Crystal, Case, Functional, Remark, Result
amorphous Ga-Zn oxide (Ga:Zn = 1:1), "Zn atom (bonded to 4 O at 1.89 to 2.01 Å), defect-free, quenched sample 3", LAK on r2SCAN geometries, such values missed their lab check; a learned potential made the glass, C_Q (e²qQ/h) of ⁶⁷Zn -18.7 MHz
amorphous indium zinc oxide with an atomic In:Zn ratio of 1:2, "Zn atom (bonded to 4 O; 3.83 Å from the defect) at interstitial H (charge -1; as a hydroxyl; nearest metals Zn at 2.4 Å, Zn at 2.5 Å, Zn at 2.5 Å, Zn at 2.5 Å and In at 3.1 Å)", r2SCAN, "such values missed their lab check; a learned potential made the glass; it may ionize in a larger cell; metals trap two of the electrons, and in HSE06 such forms are almost never as stable as charge +1; includes a lasting rearrangement of the glass; the sign means little, as η is near 1", C_Q (e²qQ/h) of ⁶⁷Zn 41.7 MHz; η_Q 0.95
amorphous gallium zinc oxide with an atomic Ga:Zn ratio of 1:2, "Zn atom (with a share of the trapped electrons; neighbours O at 2.03, 2.16 and 2.42 Å; nearest metal Zn at 2.44 Å; 2.08 Å from the defect) at an O vacancy holding one H (charge -1; as H on metal; the missing O was bonded to 1 Ga and 3 Zn; nearest metals Ga at 1.8 Å, Zn at 2.1 Å, Zn at 2.2 Å, Zn at 2.8 Å and Zn at 3.2 Å)", LAK on r2SCAN geometries, "such values missed their lab check; a learned potential made the glass; metals trap two of the electrons, and in HSE06 such forms are almost never as stable as charge +1; the sign means little, as η is near 1", C_Q (e²qQ/h) of ⁶⁷Zn 34.7 MHz; η_Q 0.99
amorphous In-Zn oxide (In:Zn = 1:3), "Zn atom (bonded to 5 O; 3.41 Å from the defect) at an O vacancy with one H 3.9 Å away (charge -1; as H on metal; the missing O was bonded to 1 In and 3 Zn; the metals nearest to the vacant site are Zn at 1.5 Å, Zn at 1.7 Å, Zn at 1.8 Å, Zn at 2.6 Å and Zn at 2.9 Å)", r2SCAN, "such values missed their lab check; a learned potential made the glass; metals trap two of the electrons, and in HSE06 such forms are almost never as stable as charge +1", C_Q (e²qQ/h) of ⁶⁷Zn 9.9 MHz; η_Q 0.74
amorphous Ga-Zn oxide (Ga:Zn = 1:5), "Zn atom (bonded to 4 O; 3.48 Å from the defect) at interstitial H (charge -1; as H on metal; nearest metals Zn at 1.6 Å, Zn at 1.7 Å, Zn at 3.1 Å, Zn at 3.5 Å and Ga at 3.5 Å)", HSE06 on r2SCAN geometries, such values missed their lab check; a learned potential made the glass; usually not the lowest form at this charge; includes a lasting rearrangement of the glass, C_Q (e²qQ/h) of ⁶⁷Zn 29.2 MHz
amorphous In-Zn oxide (In:Zn = 1:5), "Zn atom (bonded to 4 O; 3.83 Å from the defect) at interstitial H (charge -1; as H on metal; nearest metals Zn at 1.6 Å, Zn at 1.7 Å, Zn at 2.9 Å, Zn at 3.2 Å and Zn at 3.2 Å)", r2SCAN, such values missed their lab check; a learned potential made the glass; usually not the lowest form at this charge; includes a lasting rearrangement of the glass, C_Q (e²qQ/h) of ⁶⁷Zn 19.7 MHz; η_Q 0.10
non-crystalline In–Ga–Zn oxide with [In]:[Ga]:[Zn] = 1:3:6, "Zn atom (bonded to 4 O at 1.92 to 2.00 Å), defect-free, quenched sample 8", LAK on r2SCAN geometries, such values missed their lab check; a learned potential made the glass, C_Q (e²qQ/h) of ⁶⁷Zn 24.5 MHz
amorphous In-Ga-Zn oxide (In:Ga:Zn = 1:1:2), "Zn atom (bonded to 4 O; 3.89 Å from the defect) at an O vacancy with one H 2.1 Å away (charge -1; as H on metal; the missing O was bonded to 2 Ga and 1 Zn; the metals nearest to the vacant site are Ga at 1.4 Å, Ga at 1.4 Å, Zn at 2.1 Å, In at 3.1 Å and Zn at 3.1 Å)", LAK on r2SCAN geometries, "such values missed their lab check; a learned potential made the glass; metals trap two of the electrons, and in HSE06 such forms are almost never as stable as charge +1; the sign means little, as η is near 1", C_Q (e²qQ/h) of ⁶⁷Zn -17.6 MHz
amorphous gallium zinc oxide with an atomic Ga:Zn ratio of 2:1, "Zn atom (bonded to 4 O; 3.87 Å from the defect) at interstitial H (charge +1; as a hydroxyl; nearest metals Ga at 2.4 Å, Zn at 2.5 Å, Ga at 2.5 Å, Ga at 2.6 Å and Zn at 3.3 Å)", LAK on r2SCAN geometries, such values missed their lab check; a learned potential made the glass, C_Q (e²qQ/h) of ⁶⁷Zn 18.4 MHz